1. cubic Sc3BSn (Pm-3m), under uniaxial strain of +1% in the [111] direction: PBEsol (remark: without LO-TO splitting) highest zone-center phonon frequency 486 cm⁻¹
2. trigonal YIn2N3 (yttrium indium nitride) (P-3m1): PBE (remark: doubtful) hole mass (harmonic mean over directions) 0.670 m_e
3. Al2BN3 (P3m1): LAK volume 9.1 Å³ per atom
4. hexagonal Nb3S4 (niobium sulfide) (P63/m): r2SCAN+SOC volume 19.5 Å³ per atom